First-principles data

Q: What does DFT (PBE) give for Al5P4As [I-4, No. 82] ((001)-plane biaxial strain: -2%)?
A: The electron effective mass m* is 0.32 m_e.

Q: What does LAK give for a two-dimensional crystal of anhydrous magnesium chloride (MgCl2)?
A: The IP is 8.8 eV.